Calculated properties

Task: estimate the r2SCAN meta-GGA result for Tl$_{2}$MoO$_{6}$ (P$\bar{1}$, no. 2).
Answer: ΔE$_{f}$ -1.37 eV/atom

Q: What does r2SCAN meta-GGA give for SrZr$_{2}$NbN$_{5}$ (Cmc2$_{1}$, no. 36)?
A: The ΔE$_{f}$ is -1.56 eV/atom.

Task: estimate the r2SCAN meta-GGA result for cobalt diselenide(100) (Pbca, no. 61).
Answer: surface energy σ 0.51 J m⁻²

Task: estimate the r2SCAN meta-GGA result for FeRu$_{3}$(10$\bar{1}$3) (P6$_{3}$/mmc, no. 194).
Answer: work function 4.57 eV

Q: What does r2SCAN meta-GGA give for VCoRuSi(100) (P4/nmm, no. 129)?
A: The surface energy σ is 2.42 J m⁻².

Q: What does r2SCAN meta-GGA give for Ta$_{3}$N$_{4}$ (I4/mmm, no. 139)?
A: The total magnetic moment per atom is 0.00 μB per atom.

Q: What does a test of r2SCAN+U's magnetic order (no splitting calculated) give for Fe$_{3}$Ti$_{2}$SiO$_{10}$ (P1, no. 1) (remark: not an altermagnet)?
A: The average altermagnetic spin splitting (HSE06) is 0.000 eV.

Task: estimate the r2SCAN+U result for GaV2O4 (C2/c).
Answer: bulk modulus K 192 GPa

Task: estimate the the learned potential PET-OMATPES, at its own relaxed structure and not DFT's result for Ti2MnP2 (P4/nmm).
Answer: mean atomic volume of the MLFF-optimized structure 14.13 Å³/atom, formation energy from a machine learning potential at its own optimized geometries -1.079 eV/atom and energy relative to competing phases from a machine-learning potential at its own optimized geometries 73 meV per atom

Task: estimate the r2SCAN with independent particles and HSE06's gap result for Cs4Sb2IBrCl10 (P4/mmm) (gap: HSE06, wavelength: 1064, thickness: 500).
Answer: spread in the absorption edge across light polarizations 0.01 eV, linear absorption coefficient at a wavelength of 1064 nm 11.94 per μm, maximum theoretical power conversion efficiency (PCE) of a solar absorber layer 500 nm thick 16.8 % and independent-particle electronic dielectric constant 4.32

Task: estimate the r2SCAN+U result for YCoMnO$_{5}$ (C2/c, no. 15).
Answer: mean atomic volume 11.4 Å³/atom

Q: What does r2SCAN+rVV10 give for CuNbN2 (R-3m)?
A: The ρ$_{calc}$ is 6.23 g/cc and the cohesive energy E$_{c}$ is 5.74 eV/atom.